| crystal | system | functional | remark | result |
|---|---|---|---|---|
| CHC-covered Al/Ir-terminated IrAl(110) | lateral cell area: 1.02 nm² | optB88-vdW//rev-vdW-DF2 | not checked against measurements | average formation energy per adsorbate at a coverage of 6.8 nm⁻², relative to gas-phase CH₄ and H₂ 3.42 eV; average formation energy per adsorbate at a coverage of 7.8 nm⁻², relative to gas-phase CH₄ and H₂ 3.51 eV; average formation energy per adsorbate at a coverage of 8.8 nm⁻², relative to gas-phase CH₄ and H₂ 3.66 eV; average formation energy per adsorbate at a coverage of 9.8 nm⁻², relative to gas-phase CH₄ and H₂ 3.80 eV |
| V atom occupying the Hf lattice site in an unsupported 1T-HfS₂ monolayer | - | r²SCAN+rVV10 + spin-orbit coupling | one charge is never the lowest in HSE06 (negative U); such values missed their lab check | (+1/+2) CTL above the VBM -0.92 eV; (+1/+2) CTL below the CBM 2.49 eV; position of the +2/+1 defect transition level relative to E_vac -7.56 eV; (0/+1) CTL above the VBM -0.06 eV; (0/+1) CTL below the CBM 1.62 eV; position of the +1/0 defect transition level relative to E_vac -6.70 eV |
| AlN (wurtzite), Sr content 8.33% and Si content 8.33% of cation sites | zero external stress, random alloy modelled by one Al₄₀Sr₄Si₄N₄₈ SQS, no domain walls | DFT-r2SCAN | not checked against measurements | C11 335 GPa; C12 125 GPa; C13 107 GPa; C33 336 GPa; C44 100 GPa |
| amorphous InGaZnO4 of low density (5.53 g/cm³) | O atom (bonded to 1 Ga and 2 Zn; 3.03 Å from the defect) at an O vacancy holding one H (charge -1; as H on metal; the missing O was bonded to 1 In and 2 Zn; nearest metals Zn at 1.2 Å, In at 1.9 Å, Zn at 2.1 Å, Ga at 3.1 Å and Zn at 3.7 Å) | LAK on r²SCAN geometries | such values missed their lab check; a learned potential made the glass; metals trap two of the electrons, and in HSE06 such forms are almost never as stable as charge +1; includes a lasting rearrangement of the glass | C_Q (e²qQ/h) of ¹⁷O 4.41 MHz |